First-principles data

Formula; System; Theory; Remark; Shortest hafnium–copper distance, from the molecule to the surface [Å]; Shortest distance from the molecule's Hf to an inhibitor's C [Å]; Vertical distance of the precursor's Hf above the undisturbed layer's highest heavy atom [Å]; Adsorbate net charge from Bader analysis [e]
clean copper (111) surface; "HfI4 adsorbed on a full inhibitor layer of 3-hexyne (bound by hexyne → C6H9* + ½ H2; 2.7 per nm²), less one molecule per cell,, A = 1.48 nm² per cell"; r2SCAN+rVV10; the inhibitors move aside, over an unknown barrier; 2.75; 2.26; -1.1; 0.10